First-principles data

Crystal  Space group  Method  Remark  Result
Th₃RuTe₂  Cmcm, orthorhombic  r²SCAN+rVV10  -  computed energy band gap 0.00 eV
Al₇ZrTi₈N₁₆  P1̄, triclinic  r²SCAN  -  modulus of rigidity (G) 196 GPa; Young's modulus E 475 GPa
Ca₂HgZnS₄  I4̄2m, tetragonal  r²SCAN  -  depth of the hole polaron level 1.06 eV; self-trapping energy EST of a hole 0.21 eV
Ti₄CoBi₂  I4/mcm, tetragonal  r²SCAN  the magnetic order is undecided  magnetic moment 0.00 μB per atom
AuSn₃Se₂  P3̄m1, trigonal  r²SCAN+rVV10  -  modulus of rigidity (G) 22 GPa; Young's modulus E 59 GPa
Ga4GeSb2Te  I-4  r²SCAN+rVV10  -  magnetic moment 0.00 μB per atom
ZrCoSiH  P4/nmm, tetragonal  r²SCAN  -  modulus of rigidity (G) 120 GPa; Young's modulus E 292 GPa
La₂NiAl₆Si₄  R3̄m, rhombohedral  r²SCAN  -  calculated density 3.88 g/cm³; ΔE vs. competing phases -6 meV/atom; cohesive energy 4.54 eV atom⁻¹; electronic density of states at the Fermi level N(EF) 0.22 per eV per atom